1. PtCuIn₄ (2 0 1) (P4/mmm): r2SCAN meta-GGA γ_surf 0.92 J m⁻²
2. MgNi₃Si₂ (P6₃/mmc): r2SCAN meta-GGA V/N 12.2 Å³ per atom
3. Sc₃Sb₂Se (Immm): r2SCAN+rVV10 (remark: 100% if the elements aren't told apart) Wulff area ratio A_{hkl}/A_total for the dominant form 67 %
4. Cu₈Ga₇ZrO₁₆ (P1): r2SCAN meta-GGA magnetization M 0.00 μ_B/atom
5. Ag₂MgSiTe₄ (I4̄), elements: metals: r2SCAN meta-GGA lowest antisite pair formation energy 0.22 eV
6. As₃Se₄ (112̄6) (R3̄m): r2SCAN+D4 (remark: perhaps lowered by a distortion) γ_surf 0.10 J m⁻²
7. Sr₂MoO₅ (Pnma): HSE06 hybrid DFT calculated bandgap 3.56 eV
8. orthorhombic Nd₂S₃: HSE06+D3 (remark: 4f levels left out) calculated bandgap 1.16 eV [experimental value: Nd2S3 (phase not stated): band gap 2.7 eV]
9. MnW₇(P₂O₇)₈ (P1̄): r2SCAN+U (remark: the magnetic order is undecided) magnetization M 0.21 μ_B/atom
10. FeMo₇S₁₆ (P6̄m2): vdW-DF3-opt2 (remark: the magnetic order is undecided) magnetization M 0.08 μ_B/atom
11. In3AlAs4 (P-43m), Pt on In's site: r2SCAN+rVV10, against HSE06's band edges donor transition level below the conduction band minimum 0.67 eV, EA − EV 0.65 eV, ionisation energy of the defect's deepest level with respect to the closer band edge 0.38 eV, defect emission peak energy 0.47 eV, classical carrier capture barrier ΔEb 0.30 eV
12. Sr₃W₂O₉ (1 0 2̄) (C2/c): r2SCAN meta-GGA γ_surf 0.65 J m⁻²
13. Li₂CdSnSe₄ (0 1 1) (Pna2₁): r2SCAN+rVV10 γ_surf 0.50 J m⁻²
14. Mg₈Hg₃BeS₁₂ (P1): r2SCANh V/N 22.5 Å³ per atom
15. Li₂TeI₆ (R3̄): r2SCAN+D4 calculated bandgap 2.21 eV
16. NdTa2N4 (Pnma): r2SCAN meta-GGA B0 242 GPa
17. Hf₆Al₂N (Fm3̄m), Nb in dilute solid solution: r2SCAN meta-GGA niobium heat of solution -0.10 eV, solution enthalpy ΔH_sol of Nb at the solid solubility limit -0.02 eV, Nb impurity relaxation volume Ω_rel 3.9 Å³
18. Co₈Al (I4/mmm): r2SCAN meta-GGA calculated bandgap 0.00 eV
19. CuAlSeS (I212121): HSE06+D3 calculated smallest direct gap 2.76 eV, calculated SOC-corrected band gap 2.74 eV, mass density 4.31 g/cm³, formation energy with respect to competing phases 8 meV per atom
20. Pb2Bi2Te4S (P-3m1): HSE06+D3 magnetization M 0.00 μ_B/atom
21. Ag₂CdSiSeS₃ (Cm): r2SCAN meta-GGA magnetization M 0.00 μ_B/atom
22. Ba2V2O7 (P-1), (010) surface: the study of adsorption in HSE06+D4 (starting from r2SCAN's structures) energy change on hydrogen adsorption using the HSE06 hybrid functional with Grimme's D4 dispersion -0.19 eV
23. RaAlF₅ (P2₁2₁2₁): r2SCAN meta-GGA mass density 5.81 g/cm³, formation energy with respect to competing phases -5 meV per atom, crystal binding energy relative to isolated atoms 5.37 eV atom⁻¹
24. LiSbS (P4/nmm): r2SCAN+rVV10 mass density 3.93 g/cm³, formation energy with respect to competing phases 39 meV per atom, crystal binding energy relative to isolated atoms 3.32 eV atom⁻¹, total density of states (TDOS) at EF 0.08 per eV per atom
25. YNi₄P₂ (P4₂/mnm): r2SCAN meta-GGA enthalpy of formation -0.86 eV atom⁻¹
26. Rb₂NiO₂ (I4/mmm): r2SCAN+U+rVV10 shear modulus G 13 GPa, E-modulus 35 GPa
27. LaMoN₃ (0 1 0) (C2/c): r2SCAN meta-GGA γ_surf 0.95 J m⁻²
28. rock-salt HfN (1 0 0) (Fm3̄m): the study of adsorption in HSE06+D4 (starting from r2SCAN's structures) CO adsorption energy (HSE06+D4) -1.298 eV
29. UPd₂Ge₂ (I4/mmm): r2SCAN meta-GGA elongation of the equilibrium morphology 1, flatness of the equilibrium crystal habit 1.26, Wulff area ratio A_{hkl}/A_total for the dominant form 43 %, mean surface energy of the equilibrium morphology 1.148 J m⁻², energy of formation of a 5 nm nanocrystal -0.428 eV atom⁻¹, sphericity of the Wulff shape 0.93
30. PrGeBi (Cmcm): r2SCAN+rVV10 B0 67 GPa
31. Hf₂SiC (P6₃/mmc): r2SCAN meta-GGA magnetization M 0.00 μ_B/atom
32. Zr₂PbN (0001) (P6₃/mmc): r2SCAN meta-GGA γ_surf 1.24 J m⁻²